Crystal; Symmetry; Theory; Remark; B_0 [GPa]
hexagonal TiIrGe; P-6m2; MACE-MPA-0 (machine-learned potential); -; 200
Rb2SrCr2O8; R-3m; DFT-PBEsol; -; 40
monoclinic Y2Sc3GaN6; C2/m; DFT-PBEsol; -; 190
tetragonal Ba2VS4; I4/mmm; DFT-PBEsol; -; 66
monoclinic ordered SnS1.6Se0.4; C2/m; rVV10; -; 36
orthorhombic Fe2Pd3Pt3; Fmmm; EAM (force field); not the ground state; 247
monoclinic NaAg2Tl3S6; C2/m; DFT-r2SCAN; -; 52
Ti2CrZn; P4/mmm; DFT-PBEsol; -; 143
cubic MgYScAl; F-43m; PET-OMAD-S (machine-learned potential); -; 55
Ta3W4; I4/mmm; EAM (force field); -; 252
orthorhombic Ag2ZnF5; Cmcm; DFT-PBEsol; -; 47
monoclinic Ag4Ni5; C2/m; EAM (force field); -; 109
orthorhombic NbMoPt4; Pmmm; PET-OMat-S (machine-learned potential); -; 243
orthorhombic Sc2Pt5Ge; Pbam; PET-MAD-S 1.6 (machine-learned potential); -; 161
hexagonal Hf4ZnInC2; P-6m2; PET-MAD-S 1.6 (machine-learned potential); -; 122
monoclinic NiPd3Au3Al; C2/c; EAM (force field); doubtful: it relaxed to a cell whose proportions differ from the given one's by over 8%; 157